Calculated properties

compound  space group  system  functional  remark  result
RuIr<sub>3</sub> intermetallic  P4/mmm  V<sub>Ir</sub><sup>0</sup> defect (next to 12 Ir), 32-atom supercell  LDA (VWN)  -  density of states within about 0.4 eV of the Fermi level 0.944 states/eV per atom
hafnium molybdenum germanide Hf<sub>5</sub>Mo<sub>5</sub>Ge<sub>6</sub>  P321  -  DFT-r2SCAN  -  lattice constant a 7.724 Å; lattice constant c 5.293 Å
L12 CrNi3  Pm-3m  -  DFT-r2SCAN  -  density of states within about 0.4 eV of the Fermi level 1.157 states/eV per atom; spin polarisation near the Fermi level 64.61 %; largest spin moment on one atom 2.630 μB
Co<sub>5</sub>Pd<sub>3</sub> intermetallic  I4/mmm  -  DFT-PBEsol  -  lattice constant a 5.179 Å; lattice constant c 7.266 Å
Ir3Si  No. 140  substitutional bismuth on the iridium site (12-fold site), 1/24 substitution  r2SCAN+SOC  -  density of states within about 0.4 eV of the Fermi level 0.500 states/eV per atom
W2SeTe3  P21/m  sheet, 1 layer  DFT (LDA)  doubtful  ionization potential 5.20 eV
BaAl2S4  I422  -  BEEF-vdW  -  mean electron effective mass 0.63 electron masses
CoPt<sub>3</sub>Ni<sub>2</sub> intermetallic  C2/m  (100) slab, d<sub>slab</sub> = 12.9 Å  DFT-r2SCAN  -  surface energy 1.67 J/m²
In<sub>2</sub>B<sub>2</sub>PAs<sub>3</sub>  Cm  V<sub>B</sub><sup>0</sup> defect (site 1 of 2), 32-atom cell, chemical potentials of the pure elements  PET-OMat-S (machine-learned potential)  -  formation energy -1.63 eV
YZr<sub>2</sub>Zn intermetallic  P4mm  V<sub>Zn</sub><sup>0</sup> defect, 32-atom supercell  DFT-PBEsol  -  density of states within about 0.4 eV of the Fermi level 1.083 states/eV per atom
ZrTi<sub>2</sub>Fe<sub>3</sub> intermetallic  P4/mmm  -  HISS  -  density of states within about 0.4 eV of the Fermi level 0.130 states/eV per atom
SrLa<sub>5</sub>In<sub>6</sub> intermetallic  Immm  (100) slab, d<sub>slab</sub> = 8.3 Å  DFT-PBEsol  -  work function 3.38 eV